## gas-phase negative ion formation via e⁻ + Si(SiH3)F3 → Si(SiH3)F2 + F⁻
CCSD(T)//ωB97X-D3(BJ) results
remark: not checked against measurements
thermodynamic threshold energy at 0 K: 3.56 eV

## gas-phase ion-pair dissociation e⁻ + CHFClI → CHFI⁺ + Cl⁻ + e⁻
B2GP-PLYP-D3(BJ)//ωB97X-D3(BJ) results
remark: not checked against measurements
thermodynamic threshold energy at 0 K: 7.89 eV

## gas-phase negative ion formation via e⁻ + SiClI2 → SiClI + I⁻
B2GP-PLYP-D3(BJ)//ωB97X-D3(BJ) results
remark: not checked against measurements
thermodynamic threshold energy at 0 K: -1.36 eV

## gas-phase dissociative ionization e⁻ + AlBr3(OMe2) → AlBr3 + Me2O⁺ + 2 e⁻
r2SCAN-D4//ωB97X-D3(BJ) results
remark: not checked against measurements
thermodynamic threshold energy at 0 K: 10.78 eV